Within PBE0-D3(BJ)//ωB97X-D3(BJ), the gas-phase dissociative electron attachment e⁻ + PH(CF3) → PH⁻ + CF3 (remark: not checked against measurements) is found to have a thermodynamic threshold (T = 0 K) of 1.79 eV.

the gas-phase dissociative electron attachment e⁻ + Rh(NMe2)3 → Rh(NMe2)2 + NMe2⁻ was studied in ωB97M-V//ωB97X-D3(BJ) (remark: not checked against measurements), where its thermodynamic threshold (T = 0 K) equals 1.80 eV.

Within r2SCAN-D4//ωB97X-D3(BJ), the gas-phase dissociative ionization e⁻ + Pd(hfac)2 → Pd(hfac)⁺ + hfac + 2 e⁻ (hfac: hexafluoroacetylacetonato) (remark: not checked against measurements) is found to have a thermodynamic threshold (T = 0 K) of 12.29 eV.

the gas-phase dissociative ionization e⁻ + cod → C8H11 (SMILES [CH]1/C=C\CC/C=C\C1) + H⁺ + 2 e⁻ (parent molecule: 1,5-cyclooctadiene) was studied in ωB97M-V//ωB97X-D3(BJ), where its thermodynamic threshold (T = 0 K) equals 17.06 eV.

the dissociation of an isolated MoCl₂Br₂ molecule into MoClBr₂ and Cl⁻ upon capture of a free electron was studied in r2SCAN-D4//ωB97X-D3(BJ) (remark: not checked against measurements), where its thermodynamic threshold (T = 0 K) equals 0.12 eV.

the dissociative (e,2e) ionization of gas-phase Au(N₂) to Au⁺ and neutral N₂ was studied in CCSD(T)//ωB97X-D3(BJ) (remark: not checked against measurements), where its thermodynamic threshold (T = 0 K) equals 9.18 eV.

the gas-phase dissociative electron attachment e⁻ + RuCp(SiH3)(CO)2 → Ru(SiH3)(CO)2 + Cp⁻ was studied in B2GP-PLYP-D3(BJ)//ωB97X-D3(BJ) (remark: not checked against measurements), where its thermodynamic threshold (T = 0 K) equals 3.22 eV.

Within PBE0-D3(BJ)//ωB97X-D3(BJ), the SF₄⁻ + Br dissociation channel of electron attachment to an isolated SF₄Br molecule (remark: not checked against measurements; a species has a lower, rearranged form; the neutral has a lower form) is found to have a thermodynamic threshold (T = 0 K) of -2.18 eV.

the gas-phase dissociative ionization e⁻ + BiCl2 → BiCl + Cl⁺ + 2 e⁻ was studied in B2GP-PLYP-D3(BJ)//ωB97X-D3(BJ) (remark: not checked against measurements), where its thermodynamic threshold (T = 0 K) equals 15.60 eV.

e + InCl₂(NH₂) → NH₂ + InCl₂+ + 2e (dissociative ionization, gas phase) was studied in PBE0-D3(BJ)//ωB97X-D3(BJ) (remark: not checked against measurements), where its thermodynamic threshold (T = 0 K) equals 10.92 eV.

Within B2GP-PLYP-D3(BJ)//ωB97X-D3(BJ), the gas-phase dissociative electron attachment e⁻ + TiCpMe2 → TiMe2 + Cp⁻ (remark: not checked against measurements) is found to have a thermodynamic threshold (T = 0 K) of 2.42 eV.

Within B2GP-PLYP-D3(BJ)//ωB97X-D3(BJ), the ionizing electron–MoO(OH) collision producing MoO + OH⁺ + 2e in the gas phase (remark: not checked against measurements) is found to have a thermodynamic threshold (T = 0 K) of 17.96 eV.